Q: What does r2SCAN give for a (3 1 0)-oriented c-trizirconium tetranitride surface in I-43d (remark: may be polar)?
A: The surface energy γ is 2.29 J m⁻².

Task: estimate the r2SCAN+rVV10 result for ZrIr2CdBi2 in I-42d.
Answer: rigidity modulus 39 GPa and E-modulus 106 GPa

Task: estimate the r2SCAN result for Si11As6H6F4 in P3.
Answer: cell volume per atom 19.4 Å³ per atom

Task: estimate the r2SCAN result for BaAu2O2 in I41/amd.
Answer: average O 1s screening shift 0.72 eV

Q: What does r2SCAN give for TaNb5InSn in Pmm2?
A: The rigidity modulus is 31 GPa and the E-modulus is 88 GPa.

Q: What does r2SCAN, of the electrons alone, at long wavelengths give for In4Ge4Si4AsP3 in Cm?
A: The n_max − n_min is 0.130 and the refractive index (RI) is 3.484.

Q: What does r2SCAN give for CsPt9CuSiAs2 in Amm2?
A: The total magnetic moment per atom is 0.00 μB/atom.

Task: estimate the r2SCAN+rVV10 result for chalcopyrite zinc germanium dinitride.
Answer: total magnetic moment per atom 0.00 μB/atom

Q: What does r2SCAN give for a (1 0 -1)-oriented Ca2WRe2O12 surface in C2/c?
A: The surface energy γ is 0.37 J m⁻².

Task: estimate the rev-vdW-DF2 result for IrSi2 in Cmce.
Answer: formation enthalpy -0.37 eV per atom

Task: estimate the r2SCAN with the gap of HSE06, with independent particles result for CdAs2Cl2 in R-3m.
Answer: imaginary refractive index k of the film at 193 nm 1.40 and film RI at 193 nm 1.97

Task: estimate the r2SCAN result for ZnGa2SnP4 in I-4.
Answer: total magnetic moment per atom 0.00 μB/atom

Q: What does r2SCAN+rVV10 give for Li3Se4 in P-6m2?
A: The cell volume per atom is 20.6 Å³ per atom.

Task: estimate the r2SCAN result for Fe3Al4Ti9N16 in P3m1.
Answer: mass density 4.85 g/cm^3, decomposition energy (negative if stable) 43 meV atom⁻¹, cohesive energy (E_coh) 6.10 eV per atom and density of states at the Fermi level 0.27 per eV per atom

Q: What does AMSET without the carriers' screening of phonons (r2SCAN's bands fitted to HSE06's, with spin-orbit coupling) give for Sn2TeSe in P21 (temperature: 600, bands: hse06, carriers: electrons, doping: 19)?
A: The inverse electron lifetime due to polar phonons in the impurity-free crystal at 600 K is 62.9 per ps and the thermoelectric power from AMSET for 10¹⁹ electrons/cm³ at 600 K is -337 uV/K.

Q: What does r2SCAN+rVV10 give for SiC2N2O6F6 in P-3m1?
A: The mass density is 1.62 g/cm^3, the decomposition energy (negative if stable) is 64 meV atom⁻¹ and the cohesive energy (E_coh) is 4.71 eV per atom.

Task: estimate the HSE06 result for barium manganese arsenide in I4/mmm.
Answer: calculated smallest valence-to-conduction band separation at the same k-point 1.34 eV

Task: estimate the Boltzmann equation in PET-MAD, on a structure that the potential relaxed and DFT didn't result for yttrium orthoscandate in R-3 (temperature: 300).
Answer: fractional contribution of the wave-like channel to κph at T = 300 K from the BTE using a machine-learning potential (MLP) 5.00 %, relative weight of the four-phonon channel in the scattering of phonons that carry heat, from MLIP-based Boltzmann transport at 300 K 4.0 %, Λ at κ_cum/κL = 0.5 (MLP-based phonon BTE, 300 K) 64.9 nm, lattice thermal conductivity κa at 300 K (Boltzmann transport, ML potential) 9.66 W/m-K, lattice contribution to the thermal conductivity along b at 300 K (Boltzmann transport, ML interatomic potential) 9.66 W/m-K and MLIP-based BTE lattice thermal conductivity along c at 300 K 9.81 W/m-K
In experiments on YScO3 (cubic sesquioxide, Ia-3), the thermal conductivity is 4.1 W/(m K) (single crystal, undoped).

Q: What does PBE0 give for LuZn2Hf2F15 in C222?
A: The calculated smallest valence-to-conduction band separation at the same k-point is 9.53 eV, the mass density is 4.46 g/cm^3 and the decomposition energy (negative if stable) is 18 meV atom⁻¹.

Q: What does a learned potential, harmonic, on a structure that the potential relaxed and DFT didn't give for La2YTa2SbO12 in C2/c?
A: The wavenumber of the lowest-lying q = 0 optical phonon computed with an ML potential (negative for an unstable mode) is 83 cm-1, the maximum phonon frequency at Γ from a machine-learned interatomic potential (no NAC) is 821 cm-1, the minimum phonon frequency over cell-doubling q-points with a machine-learned interatomic potential (negative values denote imaginary frequencies) is 46 cm-1, the most negative phonon frequency (MLIP, 0 if no imaginary modes) is 0 cm-1, the highest phonon wavenumber calculated with a machine-learning force field is 835 cm-1 and the mean phonon frequency ⟨ω⟩ (MLIP) is 360 cm-1.

Q: What does r2SCAN give for a (1 1 2)-oriented Ba2LaAgTi4O12 surface in I4/mmm?
A: The surface energy γ is 0.95 J m⁻².

Task: estimate the r2SCAN result for a (10-11)-oriented TaNbN2 surface in P63/mmc.
Answer: surface energy γ 2.85 J m⁻²

Q: What does r2SCAN give for a (1 1 1)-oriented Hf4O5N2 surface in I4cm?
A: The surface energy γ is 1.12 J m⁻².

Q: What does r2SCAN give for CsAlTe2 in C2/c (temperature: 300)?
A: The lattice contribution to the thermal conductivity at 300 K, maximized over direction (Boltzmann equation, r2SCAN functional) is 0.55 W/m-K, the average lattice thermal conductivity κL at 300 K without isotope scattering (Boltzmann transport equation, r2SCAN) is 0.45 W/m-K, the four-phonon contribution to the total scattering rate of heat-carrying phonons at 300 K (BTE, r2SCAN) is 16.9 %, the Λ50 at 300 K (phonon BTE, r2SCAN) is 16.2 nm, the BTE-calculated LTC along the a axis at 300 K using r2SCAN is 0.54 W/m-K and the phonon thermal conductivity along b at 300 K from r²SCAN Boltzmann transport calculations is 0.54 W/m-K.

Task: estimate the r2SCAN result for Hf3Zr2NbN6 in C2/m.
Answer: formation enthalpy -1.79 eV per atom

Task: estimate the r2SCAN+rVV10 result for the (100) surface of AgIn5S8 in F-43m (another cut).
Answer: surface energy γ 0.55 J m⁻²

Task: estimate the Boltzmann equation in r2SCAN result for MgZnS2 in P-4m2 (temperature: 300).
Answer: directionally averaged lattice contribution to the thermal conductivity at 300 K (DFT, r2SCAN) 17.6 W/m-K, lowest principal lattice thermal conductivity at 300 K from the phonon Boltzmann equation with r2SCAN force constants 15.01 W/m-K, κph anisotropy ratio (max/min, 300 K, r2SCAN-BTE) 1.25, ⟨Γ/ω⟩ (phonon BTE, r2SCAN, 300 K) 0.96 % and Wigner coherence term as a fraction of the total lattice thermal conductivity at 300 K (r2SCAN, Boltzmann transport) 0.52 %

Q: What does r2SCAN+rVV10 give for AlNOF4 in Cmcm?
A: The cell volume per atom is 11.9 Å³ per atom.

Task: estimate the r2SCAN+rVV10 result for PbLuMn2Te8 in Amm2.
Answer: largest atomic magnetic moment 4.17 μ_B, magnetization 0.00 T, modulus of the electron spin polarization P(EF) 0.00 % and energy advantage of parallel spin alignment over the best alternative arrangement -388 meV per magnetic atom

Task: estimate the perturbation theory (r2SCAN) result for Cu2CdSiTeS3 in Cm.
Answer: clamped-ion permittivity ε∞ used for AMSET transport calculations 7.7

Q: What does r2SCAN+rVV10 give for Hg3ZnS4 in P3121?
A: The formation enthalpy is -0.35 eV per atom.

Q: What does r2SCAN give for calcite-type aluminium orthoborate (temperature: 300)?
A: The lattice contribution to the thermal conductivity at 300 K, maximized over direction (Boltzmann equation, r2SCAN functional) is 45.24 W/m-K, the average lattice thermal conductivity κL at 300 K without isotope scattering (Boltzmann transport equation, r2SCAN) is 44.97 W/m-K, the four-phonon contribution to the total scattering rate of heat-carrying phonons at 300 K (BTE, r2SCAN) is 3.3 %, the Λ50 at 300 K (phonon BTE, r2SCAN) is 36.5 nm, the BTE-calculated LTC along the a axis at 300 K using r2SCAN is 45.24 W/m-K and the phonon thermal conductivity along b at 300 K from r²SCAN Boltzmann transport calculations is 45.24 W/m-K.